DFT results

* HgAsP(11$\bar{2}$0) surface (space group R3m), 5.2 Å film: v2-sregTM electron affinity 3.85 eV
* magnesium metastannate(11$\bar{2}$0) surface (space group R3c), 5.3 Å film: DFT-PBEsol electron affinity 5.05 eV
* corundum-type gallium(III) oxide(0001) surface, 9.0 Å film: PBEsol+D3 electron affinity 3.88 eV; vs experimental value: Ga2O3 (C2/m): electron affinity = 4 eV (approximate)
* KZnP, (11-20) film, about 8 Å thick, with Rb for the outermost K: DFT-PBEsol electron affinity 2.15 eV
* BSi$_2$As(110) surface (space group I$\bar{4}$2d), 3.6 Å film: DFT-PBEsol electron affinity 4.61 eV
* potassium hexahydridosilicate(11$\bar{2}$0) surface (space group P$\bar{3}$m1), 10.6 Å film: DFT-r2SCAN electron affinity 1.94 eV
* C$_3$NH$_5$Br (space group P$\bar{1}$), 2D form, 1 layer: DFT-r2SCAN electron affinity 2.97 eV
* Ag$_2$ClBr(100) surface (space group Fmm2), 11.2 Å film: AM05 electron affinity 4.13 eV
* Bi2Sb2S3Te3, neutral S vacancy (next to 1 Bi and 2 Sb) in a sheet, 20-atom cell: DFT-r2SCAN electron affinity 4.43 eV
* scandium oxybromide, 2D form: HSE12 electron affinity 3.02 eV
* monoclinic sodium antimony disulfide(001) surface, 5.7 Å film: HSEsol electron affinity 3.80 eV
* AgZnInSe$_3$(010) surface (space group Cm), 4.1 Å film: optB88-vdW electron affinity 4.18 eV
* SnGeO3 (space group R-3), sheet, 1 layer: DFT (LDA) electron affinity 2.12 eV
* Ta$_2$Se$_3$(010) surface (space group P2$_1$/m), 5.0 Å film: HSE12 electron affinity 3.85 eV
* potassium hexafluorophosphate(11$\bar{2}$0) surface (space group R$\bar{3}$), 11.0 Å film: DFT-PBEsol electron affinity 1.89 eV
* Cd$_3$Zn$_2$S$_3$Te$_2$(010) surface (space group Cm), 6.3 Å film: DFT-PBEsol electron affinity 3.81 eV
* KCdSbCl6 (space group P312), (11-20) surface, 3.4 Å film: N12 electron affinity 4.17 eV
* Hf2ZrTiSe8 (space group C2/m), sheet, 2 layers: HSE12s electron affinity 5.18 eV
* InAl$_2$B$_2$As$_5$(11$\bar{2}$0) surface (space group R3m), 3.8 Å film: BEEF-vdW electron affinity 4.11 eV
* RhTeCl (space group C2/m), 2D form, 3 layers: HSE06+D3(BJ) electron affinity 4.21 eV
* MgSnO2 (space group Pmm2), sheet, 2 layers: rVV10 (remark: doubtful) electron affinity 2.51 eV
* zirconium(IV) sulfide (space group R$\bar{3}$m), 2D form, 3 layers: r2SCAN+D3(BJ)-ATM electron affinity 5.42 eV
* Cs$_3$Ag$_2$Cl$_3$Br$_2$(100) surface (space group I4/mmm), 10.2 Å film: HISS electron affinity 2.18 eV
* CsTlTeSe$_2$(010) surface (space group C2/m), 10.7 Å film: r2SCAN+rVV10 electron affinity 2.95 eV